Simulation summary

r²SCAN run on CuInTiSe3 (Cmcm) finished: R(450 nm) = 37 %, R(550 nm) = 43 %, R(633 nm) = 47 %, R(650 nm) = 47 %
r²SCAN run on CaPd2GeSi (P4/nmm) finished: R(450 nm) = 54 %, R(550 nm) = 68 %, R(633 nm) = 73 %, R(650 nm) = 75 %